## the gas-phase reaction Ta(SiH3)F4 → Ta(SiH3)F3 + F
PBE0-D3(BJ) results
reactant Ta-F distance to the leaving group: 1.871 Å
total WMBO to the leaving ligand: 0.82
k$_{rel}$ (relaxed force constant) of the bond undergoing dissociation: 446 N/m
Bader fragment charge of the leaving ligand before dissociation: -0.68 e
D$_{e}$ (frozen fragment geometries): 627 kJ mol⁻¹

## gas-phase reaction TaF4(OH) → TaF3(OH) + F
PBE0-D3(BJ) results
reactant Ta-F distance to the leaving group: 1.885 Å
total WMBO to the leaving ligand: 0.77
k$_{rel}$ (relaxed force constant) of the bond undergoing dissociation: 420 N/m
Bader fragment charge of the leaving ligand before dissociation: -0.69 e
D$_{e}$ (frozen fragment geometries): 691 kJ mol⁻¹

## gas-phase reaction TaF2 → TaF + F
PBE0-D3(BJ) results
remark: a ground state's spin is unsure
reactant Ta-F distance to the leaving group: 1.874 Å
total WMBO to the leaving ligand: 0.84
k$_{rel}$ (relaxed force constant) of the bond undergoing dissociation: 443 N/m
Bader fragment charge of the leaving ligand before dissociation: -0.73 e
D$_{e}$ (frozen fragment geometries): 676 kJ mol⁻¹

## gas-phase reaction TaF2(OH)3 → TaF(OH)3 + F
PBE0-D3(BJ) results
reactant Ta-F distance to the leaving group: 1.918 Å
total WMBO to the leaving ligand: 0.70
k$_{rel}$ (relaxed force constant) of the bond undergoing dissociation: 341 N/m
Bader fragment charge of the leaving ligand before dissociation: -0.73 e
D$_{e}$ (frozen fragment geometries): 696 kJ mol⁻¹

## gas-phase reaction TaF3(OH)2 → TaF2(OH)2 + F
PBE0-D3(BJ) results
reactant Ta-F distance to the leaving group: 1.885 Å
total WMBO to the leaving ligand: 0.77
k$_{rel}$ (relaxed force constant) of the bond undergoing dissociation: 412 N/m
Bader fragment charge of the leaving ligand before dissociation: -0.69 e
D$_{e}$ (frozen fragment geometries): 698 kJ mol⁻¹

## gas-phase reaction TaF2Cl3 → TaFCl3 + F
PBE0-D3(BJ) results
reactant Ta-F distance to the leaving group: 1.872 Å
total WMBO to the leaving ligand: 0.82
k$_{rel}$ (relaxed force constant) of the bond undergoing dissociation: 439 N/m
Bader fragment charge of the leaving ligand before dissociation: -0.67 e
D$_{e}$ (frozen fragment geometries): 620 kJ mol⁻¹